Calculated properties

Si0.5Ge0.5(100) passivated with OH on the Si end and H on the Ge end of every dimer, switching sides from one dimer to the next in the row, Cl atom (in Cl5Si2; bonded to Si; one of 5 alike) of the adsorbed product of the step O-H* + Si2Cl6 → O-Si(SiCl3)Cl2* + HCl (SiCl3 = trichlorosilyl), at a coverage of 0.82/nm²
functional: r2SCAN ΔSCF on r2SCAN+rVV10 geometries
remark: not checked against measurements; one random arrangement of the alloy; the product may have lower forms
ΔBE(Cl 2p3/2) vs. Cl bonded to Si in Si2Cl6(g): -1.58 eV
Cl 2p3/2 binding-energy shift excluding final-state relaxation, relative to Cl bound to Si in gaseous Si2Cl6: -0.37 eV
final-state relaxation contribution to the Cl 2p3/2 chemical shift from chlorine bonded to silicon in the free Si2Cl6 molecule: -1.21 eV

Si(100)-(2×1), with one OH and one H on each dimer, and every OH on the same side of the row, Cl atom (bonded to Al; one of 2 alike) of intact adsorbed AlMeCl2, coverage 0.85 per nm²
functional: HSE06 ΔSCF on r2SCAN+rVV10 geometries
remark: not checked against measurements; the surface is metastable, as it has a lower form
core-level Cl 2p3/2 binding-energy shift (relative to Cl bonded to Al in gaseous AlMeCl2): -2.62 eV

Ir(111) surface with a 1/4 ML (2×2) oxygen overlayer in fcc hollow sites, Cl atom (bonded to Mo, and to Ir of the surface; one of 2 alike) of intact adsorbed MoCl5, at a coverage of 0.98/nm²
functional: r2SCAN ΔSCF on r2SCAN+rVV10 geometries
remark: not checked against measurements; may be in another magnetic state; at best metastable, as a reacted form is lower; a bond of the surface opens
BE(Cl 2p3/2) + Φ(adsorbate-free surface) − BE(Cl 2p3/2, Cl bonded to H in HCl gas): -4.20 eV
Cl 2p3/2 BE shift, initial-state part (adsorbate-free surface WF added, reference: Cl bonded to H in gas-phase HCl): 0.52 eV
electronic relaxation part of the work-function-corrected chlorine 2p3/2 XPS shift vs. Cl attached to H in HCl vapour (Φ of the adsorbate-free surface added): -4.72 eV

hydroxylated monoclinic HfO2 (-111) facet with 2.3 terminal OH and 2.3 μ-OH groups per nm², Cl atom (bonded to Ta; Cl-Ta 2.32 Å; one of 2 alike) of intact adsorbed TaCl5, at a coverage of 0.76/nm²
functional: HSE06 ΔSCF on r2SCAN+rVV10 geometries
remark: not checked against measurements; a bond of the surface opens
Cl 2p3/2 core-electron binding-energy shift relative to molecular TaCl5 in the gas phase, Cl bound to Ta, mean over 5 atoms: -1.89 eV

clean Rh(111), Cl atom (bonded to P; one of 2 alike) of intact adsorbed PCl3, at a coverage of 1.01/nm²
functional: r2SCAN ΔSCF on r2SCAN+rVV10 geometries
remark: not checked against measurements; at best metastable, as a reacted form is lower
BE(Cl 2p3/2) + Φ(adsorbate-free surface) − BE(Cl 2p3/2, Cl bonded to P in PCl3 gas): -2.05 eV
Cl 2p3/2 BE shift, initial-state part (adsorbate-free surface WF added, reference: Cl bonded to P in gas-phase PCl3): 0.57 eV
electronic relaxation part of the work-function-corrected chlorine 2p3/2 XPS shift vs. Cl attached to P in PCl3 vapour (Φ of the adsorbate-free surface added): -2.62 eV

clean Pt(111), Cl atom (bonded to Si, and to Pt of the surface) of intact adsorbed SiMe3Cl, at a coverage of 0.94/nm²
functional: r2SCAN ΔSCF on r2SCAN+rVV10 geometries
remark: not checked against measurements; at best metastable, as a reacted form is lower
core-level Cl 2p3/2 binding-energy shift (relative to Cl bonded to Si in gaseous SiMe3Cl, after adding the adsorbate-free surface's work function): -0.64 eV
initial-state part of the Cl 2p3/2 shift (relative to Cl bonded to Si in gaseous SiMe3Cl, after adding the adsorbate-free surface's work function): 1.96 eV
final-state (screening) part of the Cl 2p3/2 shift (relative to Cl bonded to Si in gaseous SiMe3Cl, after adding the adsorbate-free surface's work function): -2.60 eV

hydroxylated (111)-oriented MgO slab with 13.1 bridged OH groups per nm², Cl atom (bonded to Si; accepting 2 H bonds from O; Cl-Si 2.39 Å) of intact adsorbed SiH2Cl2, at a coverage of 1.09/nm²
functional: PBEsol ΔSCF on r2SCAN+rVV10 geometries
remark: not checked against measurements; at best metastable, as a reacted form is lower; a bond of the surface opens
ΔBE(Cl 2p3/2) vs. Cl bonded to Si in SiH2Cl2(g): -5.31 eV

bare Pd(111), Cl atom (bonded to Hf) of intact adsorbed HfCl4, coverage 0.95 per nm²
functional: r2SCAN ΔSCF on r2SCAN+rVV10 geometries
remark: not checked against measurements; a charge-transfer final state, so the main line may lie higher
BE(Cl 2p3/2) + Φ(adsorbate-free surface) − BE(Cl 2p3/2, Cl bonded to Hf in HfCl4 gas): -3.11 eV
electronic relaxation part of the work-function-corrected chlorine 2p3/2 XPS shift vs. Cl attached to Hf in HfCl4 vapour (Φ of the adsorbate-free surface added): -2.06 eV

bare W(110), Cl atom (bonded to Zr, and to W of the surface; one of 3 alike) of intact adsorbed ZrCl4, coverage 0.88 per nm²
functional: PBEsol ΔSCF on r2SCAN+rVV10 geometries
remark: not checked against measurements; partly dissociated, with a bond stretched by over 18%
BE(Cl 2p3/2) + Φ(adsorbate-free surface) − BE(Cl 2p3/2, Cl bonded to Zr in ZrCl4 gas): -2.11 eV

bare β-Ga2O3(010), Cl atom (bonded to 2 Ga of the surface) of reacted TaCl5 (split into Cl4Ta (on Ga and O) and Cl (on Ga)), coverage 0.73 per nm²
functional: PBEsol ΔSCF on r2SCAN+rVV10 geometries
remark: not checked against measurements; the surface is metastable, as it has a lower form; other products may be lower
Cl 2p3/2 core-electron binding-energy shift relative to molecular TaCl5 in the gas phase, Cl bound to Ta, mean over 5 atoms: -0.48 eV

clean Cu(111), Cl atom (bonded to C; one of 2 alike) of intact adsorbed CCl4, at a coverage of 1.14/nm²
functional: RPBE ΔSCF on r2SCAN+rVV10 geometries
remark: not checked against measurements; at best metastable, as a reacted form is lower; a charge-transfer final state, so the main line may lie higher
BE(Cl 2p3/2) + Φ(adsorbate-free surface) − BE(Cl 2p3/2, Cl bonded to C in CCl4 gas): -2.15 eV

α-cristobalite SiO2(101) with 4.9 single silanols per nm², Cl atom (in Cl3HW; bonded to W; Cl-W 2.27 Å) of the adsorbed product of the step O-WCl4* + AlHMe2 → O-WHCl3* + AlMe2Cl (earlier: WCl5 binds at O-H and loses Cl as HCl), coverage 0.61 per nm²
functional: HSE06 ΔSCF on r2SCAN+rVV10 geometries
remark: not checked against measurements; the product may have lower forms; less sure, as electrons probably drifted into a level that the hole pulls down
ΔBE(Cl 2p3/2) vs. Cl bonded to H in HCl(g): -2.61 eV

bare GaN(10-10), Cl atom (bonded to Zr, and to Ga of the surface; one of 4 alike) of intact adsorbed ZrCl4, coverage 1.01 per nm²
functional: PBEsol ΔSCF on r2SCAN+rVV10 geometries
remark: not checked against measurements
ΔBE(Cl 2p3/2) vs. Cl bonded to Zr in ZrCl4(g): -1.88 eV

Si-terminated bare CoSi2(111) surface (outermost trilayer Si-Co-Si), Cl atom (bonded to Si of the surface) of reacted WOCl4 (split into Cl2OW (on Co and Si), Cl (on Si) and Cl (on Co and Si)), at a coverage of 0.91/nm²
functional: PBEsol ΔSCF on r2SCAN+rVV10 geometries
remark: not checked against measurements; other products may be lower
BE(Cl 2p3/2) + Φ(adsorbate-free surface) − BE(Cl 2p3/2, Cl bonded to W in WOCl4 gas): -1.74 eV

clean rutile TiO2(110) surface, Cl atom (in Cl3Ti; bonded to Ti, and to Ti of the surface; one of 2 alike) of the adsorbed product of the step TiCl4 → TiCl3* + Cl*, at a coverage of 0.87/nm²
functional: r2SCAN ΔSCF on r2SCAN+rVV10 geometries
remark: not checked against measurements; the product may have lower forms
ΔBE(Cl 2p3/2) vs. Cl bonded to Ti in TiCl4(g): -1.96 eV
Cl 2p3/2 binding-energy shift excluding final-state relaxation, relative to Cl bound to Ti in gaseous TiCl4: -0.51 eV
final-state relaxation contribution to the Cl 2p3/2 chemical shift from chlorine bonded to titanium in the free TiCl4 molecule: -1.45 eV

Ge(100)-(2×1):H with H–Ge–Ge–H dimers, Cl atom (bonded to Hf; one of 4 alike) of intact adsorbed HfCl4, at a coverage of 0.78/nm²
functional: PBEsol ΔSCF on r2SCAN+rVV10 geometries
remark: not checked against measurements
ΔBE(Cl 2p3/2) vs. Cl bonded to Hf in HfCl4(g): -1.89 eV

bare (0001) face of beta-Si3N4, Cl atom (bonded to Si of the surface) of the adsorbed product of the step SiCl3* → SiCl2* + Cl* (earlier: Si2Cl6 dissociates at its bond to SiCl3; SiCl3 = trichlorosilyl), at a coverage of 0.67/nm²
functional: r2SCAN ΔSCF on r2SCAN+rVV10 geometries
remark: not checked against measurements; the surface is metastable, as it has a lower form; the product may have lower forms
ΔBE(Cl 2p3/2) vs. Cl bonded to Si in Si2Cl6(g): -2.10 eV
Cl 2p3/2 binding-energy shift excluding final-state relaxation, relative to Cl bound to Si in gaseous Si2Cl6: -1.09 eV
final-state relaxation contribution to the Cl 2p3/2 chemical shift from chlorine bonded to silicon in the free Si2Cl6 molecule: -1.01 eV

bare In0.5Ga0.5As(110), Cl atom (bonded to As and In of the surface) of reacted ClF3 (split into Cl (on As and In), F (on Ga), F (on In) and F (on Ga and In)), coverage 0.69 per nm²
functional: PBEsol ΔSCF on r2SCAN+rVV10 geometries
remark: not checked against measurements; the alloy is an ordered stand-in; other products may be lower
Cl 2p3/2 chemical shift referenced to the chlorine atom bonded to 3 F in the free ClF3 molecule: -8.88 eV

clean, distorted cubic TaN(100) surface, Cl atom (bonded to Ta) of intact adsorbed TaCl5, at a coverage of 0.65/nm²
functional: PBEsol ΔSCF on r2SCAN+rVV10 geometries
remark: not checked against measurements; the thin slab distorts; the surface is metastable, as it has a lower form; the slab is probably too thin, so it may be 0.4 eV off; a charge-transfer final state, so the main line may lie higher
ΔEB(Cl 2p3/2) + Φ(adsorbate-free surface), relative to the average over 5 Cl bonded to Ta in gaseous TaCl5: -4.65 eV

gaseous trichlorooxovanadium (VOCl3), Cl atom (bonded to V; one of 3 alike), single molecule in vacuum
functional: all-electron r2SCAN ΔSCF on r2SCAN+rVV10 geometries
remark: its lab check passed, but lacked some of these elements
ΔBE(Cl 2p3/2) vs. Cl bonded to H in HCl(g): -1.14 eV

pristine InP(110), Cl atom (in Cl3Ti; bonded to Ti; one of 3 alike) of the adsorbed product of the step TiCl4 → TiCl3* + Cl*, at a coverage of 0.68/nm²
functional: r2SCAN ΔSCF on r2SCAN+rVV10 geometries
remark: not checked against measurements; the product may have lower forms
ΔBE(Cl 2p3/2) vs. Cl bonded to Ti in TiCl4(g): -1.58 eV
Cl 2p3/2 binding-energy shift excluding final-state relaxation, relative to Cl bound to Ti in gaseous TiCl4: 0.28 eV
final-state relaxation contribution to the Cl 2p3/2 chemical shift from chlorine bonded to titanium in the free TiCl4 molecule: -1.86 eV

bare RuAl(110), Cl atom (bonded to Nb, and to Ru of the surface; one of 4 alike) of intact adsorbed NbCl5, coverage 1.00 per nm²
functional: PBEsol ΔSCF on r2SCAN+rVV10 geometries
remark: not checked against measurements; at best metastable, as a reacted form is lower
ΔEB(Cl 2p3/2) + Φ(adsorbate-free surface), relative to the average over 5 Cl bonded to Nb in gaseous NbCl5: -2.38 eV

bare 4H-SiC(11-20), Cl atom (bonded to Hf, and to Si of the surface; one of 2 alike) of intact adsorbed HfCl4, coverage 0.93 per nm²
functional: r2SCAN ΔSCF on r2SCAN+rVV10 geometries
remark: not checked against measurements
ΔBE(Cl 2p3/2) vs. Cl bonded to Hf in HfCl4(g): -0.84 eV
Cl 2p3/2 binding-energy shift excluding final-state relaxation, relative to Cl bound to Hf in gaseous HfCl4: 0.91 eV
final-state relaxation contribution to the Cl 2p3/2 chemical shift from chlorine bonded to hafnium in the free HfCl4 molecule: -1.75 eV

Ru(0001), with a quarter layer of O in hcp hollows (2×2), Cl atom (bonded to W, and to Ru of the surface) of intact adsorbed WOCl4, coverage 0.99 per nm²
functional: PBEsol ΔSCF on r2SCAN+rVV10 geometries
remark: not checked against measurements; at best metastable, as a reacted form is lower
BE(Cl 2p3/2) + Φ(adsorbate-free surface) − BE(Cl 2p3/2, Cl bonded to W in WOCl4 gas): -2.50 eV